Calculated properties

crystal & space group & case & theory & surface energy γ [J/m²] \\
\hline
Co4GaSn3 & R3, No. 146 & (0001) surface plane & r2SCAN meta-GGA & 1.08 \\